compound; case; theory; shortest P-Ti distance [Å]; shortest P-Si distance [Å]; Bader charge of the P solute [e]; expansion normal to the boundary, relative to the clean one [Å]
P substituting for Si at the (113) twin boundary in C54 TiSi2; 1.4 solute atoms per nm², with a the shortest axis and c the longest; r2SCAN; 2.41; 2.44; -1.48; 0.00